r²SCAN predicts that PbSnBeMgP2As2 [P1] has a ΔH_f of -0.2 eV per atom. GGA-PBEsol predicts that Hg4S3Se [Pmm2] has a ΔH_f of -0.2 eV per atom. GGA-PBEsol predicts that Rh3Ge2 [P-3m1] has a ΔH_f of -0.5 eV per atom. PET-OMAD-S (machine-learned potential) gives Zn4HgSSe4 [R3m] a ΔH_f of -0.6 eV per atom.